Crystal; Space group; System; Functional; Remark; Result
monoclinic AlBN₂; No. 8; at 4.5 GPa; HSE06+BSE; -; "binding energy Eb of the lowest-energy direct exciton 0.396 eV; lowest bright exciton energy 4.452 eV; RI at 589 nm (incl. excitons) 2.323"
MnW2Co3Pt3Ni3; P-1; -; DFT (PBEsol); doubtful: it relaxed to a cell whose proportions differ from the given one's by over 8%; "mean density of states in a window of roughly ±0.4 eV centred on EF 0.813 states/eV per atom; spin polarization P close to the Fermi level 5.33 %; arithmetic mean of the Voigt and Reuss shear moduli 130.4 GPa; Hill-averaged Young's modulus 336.1 GPa; maximum phonon frequency at Γ (simulation cell) 271.9 cm⁻¹; largest local spin magnetic moment μ_spin 3.576 μ_B"
tetragonal In₂O₅Pb₂; No. 123; -; MACE-MPA-0 (machine-learned potential); -; "single-crystal elastic constant C11 86.64 GPa; single-crystal elastic constant C12 211.2 GPa; single-crystal elastic constant C13 61.13 GPa; single-crystal elastic constant C33 134.7 GPa; single-crystal elastic constant C44 23.75 GPa"
wurtzite MgTe; P63mc; at 4 GPa; r2SCAN meta-GGA; -; "lowest zone-centre optic mode frequency (negative when imaginary) 32.38 cm⁻¹; κl,avg (300 K) 6.502 W/m·K; phonon thermal conductivity perpendicular to the c-axis at 300 K 6.040 W/m·K; κL,c(300 K) 7.426 W/m·K; direction-averaged lattice contribution to the thermal conductivity at 300 K with every element isotopically pure 6.715 W/m·K"
marcasite-type ruthenium ditelluride; No. 58; -; PBEsol on HSE06 bands+SOC; -; direction-averaged hole drift mobility at 300 K 329.7 cm² V⁻¹ s⁻¹
trigonal lithium hexafluorozirconate; No. 162; -; QSGW; -; theoretical minimum direct energy gap 13.20 eV
trigonal AlB₇N₈; No. 156; +1% biaxial strain in the (0001) plane; GFN1-xTB (tight binding); -; theoretical energy gap 0.89 eV
trigonal C₃HfZr₂; No. 156; +0.8% biaxial strain in the (0001) plane; RS-DDH; -; theoretical minimum direct energy gap 0.736 eV